BiMg30FeO32 (bismuth magnesium iron oxide) (P4/mmm, #123)
functional: r²SCAN+U
Mg–O nearest-neighbor distance: 1.98 angstrom
Fe–O nearest-neighbor distance: 2.24 angstrom
Bi–O nearest-neighbor distance: 2.26 angstrom

Li2CaPuF8 (lithium calcium plutonium fluoride) (I-4, #82)
functional: DFT (r2SCAN)
Li–F nearest-neighbor distance: 1.90 angstrom
Pu–F nearest-neighbor distance: 2.25 angstrom
Ca–F nearest-neighbor distance: 2.33 angstrom

Zr-Mn-Al compound ZrMn6Al6 (Imm2, #44)
functional: DFT (r2SCAN)
smallest manganese–manganese separation d_min: 2.48 angstrom
Mn–Al nearest-neighbor distance: 2.57 angstrom
Zr–Al nearest-neighbor distance: 2.95 angstrom

Sr2RbSbO5 (Immm, #71)
functional: DFT (r2SCAN)
Sb–O nearest-neighbor distance: 1.99 angstrom
Sr–O nearest-neighbor distance: 2.44 angstrom
Rb–O nearest-neighbor distance: 3.08 angstrom